First-principles data

With rev-vdW-DF2, we obtain for CH₂CNH adsorbed on the Al/Cu-terminated (001) surface of η2-CuAl, indexed with b < c < a (remark: this method missed its lab check on binding energies) a Gibbs adsorption energy within the harmonic approximation at 200 °C and 10 Pa of -1.37 eV, a Gibbs adsorption energy within the harmonic approximation at 300 °C and 10 Pa of -1.08 eV and a Gibbs adsorption energy within the harmonic approximation at 400 °C and 10 Pa of -0.79 eV. With optB88-vdW//rev-vdW-DF2, we obtain for CH4 adsorbed on Al-terminated Ni2Al3(10-11) (remark: the same calculation in rev-vdW-DF2 missed its lab check on binding energies) a Gibbs adsorption energy within the harmonic approximation at 200 °C and 10 Pa of 0.61 eV, a Gibbs adsorption energy within the harmonic approximation at 300 °C and 10 Pa of 0.76 eV and a Gibbs adsorption energy within the harmonic approximation at 400 °C and 10 Pa of 0.90 eV. With r²SCAN+rVV10//rev-vdW-DF2, we obtain for atomic F adsorbed on Al/Cu-terminated θ-CuAl2(101) (remark: the same calculation in rev-vdW-DF2 missed its lab check on binding energies) a Gibbs adsorption energy within the harmonic approximation at 200 °C and 10 Pa of -4.40 eV, a Gibbs adsorption energy within the harmonic approximation at 300 °C and 10 Pa of -4.20 eV and a Gibbs adsorption energy within the harmonic approximation at 400 °C and 10 Pa of -4.00 eV. Calculations on Al(CH₃CH(CH₂)CH₃)Cl₂ adspecies on the (110) surface of Al/Ru-terminated RuAl with optB88-vdW//rev-vdW-DF2 (remark: the same calculation in rev-vdW-DF2 missed its lab check on binding energies) yield a Gibbs adsorption energy within the harmonic approximation at 200 °C and 10 Pa of -1.16 eV, a Gibbs adsorption energy within the harmonic approximation at 300 °C and 10 Pa of -0.87 eV and a Gibbs adsorption energy within the harmonic approximation at 400 °C and 10 Pa of -0.58 eV. Calculations on adsorbed Mo(C₆H₆)₂ on β-phase Mo₂N(001) with a mixed Mo–N termination with optB88-vdW//rev-vdW-DF2 (remark: the same calculation in rev-vdW-DF2 missed its lab check on binding energies; an adsorbed state has a lower form, perhaps behind a barrier) yield a Gibbs adsorption energy within the harmonic approximation at 300 °C and 10 Pa of -0.11 eV and a Gibbs adsorption energy within the harmonic approximation at 400 °C and 10 Pa of 0.16 eV. Calculations on Rh(C2H4)2(acac) adsorbed on Rh(100) (acac: acetylacetonate) with rev-vdW-DF2 (remark: this method missed its lab check on binding energies) yield a Gibbs adsorption energy within the harmonic approximation at 200 °C and 10 Pa of -1.56 eV, a Gibbs adsorption energy within the harmonic approximation at 300 °C and 10 Pa of -1.23 eV and a Gibbs adsorption energy within the harmonic approximation at 400 °C and 10 Pa of -0.90 eV. With optB88-vdW//rev-vdW-DF2, we obtain for CpH/Ir(100) (remark: the same calculation in rev-vdW-DF2 missed its lab check on binding energies) a Gibbs adsorption energy within the harmonic approximation at 200 °C and 10 Pa of -1.49 eV, a Gibbs adsorption energy within the harmonic approximation at 300 °C and 10 Pa of -1.20 eV and a Gibbs adsorption energy within the harmonic approximation at 400 °C and 10 Pa of -0.91 eV. Calculations on Al(Me-amd)I2 adsorbed on Al/Ir-terminated IrAl(110) (Me-amd: N,N'-dimethylacetamidinate) with optB88-vdW//rev-vdW-DF2 (remark: the same calculation in rev-vdW-DF2 missed its lab check on binding energies; an adsorbate has partly split; some starts fell apart, so it may be short-lived) yield a Gibbs adsorption energy within the harmonic approximation at 400 °C and 10 Pa of -0.20 eV. Calculations on the SiCl₃F adsorbate on the Si/Ti-terminated Ti₅Si₃(0001) facet with r²SCAN+rVV10//rev-vdW-DF2 (remark: the same calculation in rev-vdW-DF2 missed its lab check on binding energies; run without spin, with rev-vdW-DF2's change with spin added; the program warned about an electronic state) yield a Gibbs adsorption energy within the harmonic approximation at 200 °C and 10 Pa of -1.13 eV, a Gibbs adsorption energy within the harmonic approximation at 300 °C and 10 Pa of -0.88 eV and a Gibbs adsorption energy within the harmonic approximation at 400 °C and 10 Pa of -0.63 eV. With optB88-vdW//rev-vdW-DF2, we obtain for SiF₂(CH₃)₂_ads on platinum (111) (remark: the same calculation in rev-vdW-DF2 missed its lab check on binding energies) a Gibbs adsorption energy within the harmonic approximation at 200 °C and 10 Pa of 0.63 eV, a Gibbs adsorption energy within the harmonic approximation at 300 °C and 10 Pa of 0.86 eV and a Gibbs adsorption energy within the harmonic approximation at 400 °C and 10 Pa of 1.08 eV. With optB88-vdW//rev-vdW-DF2, we obtain for Hf(N(CH3)2)3Cp adsorbed on Si-terminated HfSi(210) (axes b < c < a) (remark: the same calculation in rev-vdW-DF2 missed its lab check on binding energies) a Gibbs adsorption energy within the harmonic approximation at 200 °C and 10 Pa of -0.09 eV, a Gibbs adsorption energy within the harmonic approximation at 300 °C and 10 Pa of 0.25 eV and a Gibbs adsorption energy within the harmonic approximation at 400 °C and 10 Pa of 0.59 eV. Calculations on SiH3CH2CHCH2 adsorbed on Co/Si-terminated CoSi2(110) with optB88-vdW//rev-vdW-DF2 (remark: the same calculation in rev-vdW-DF2 missed its lab check on binding energies) yield a Gibbs adsorption energy within the harmonic approximation at 200 °C and 10 Pa of -0.08 eV, a Gibbs adsorption energy within the harmonic approximation at 300 °C and 10 Pa of 0.21 eV and a Gibbs adsorption energy within the harmonic approximation at 400 °C and 10 Pa of 0.49 eV.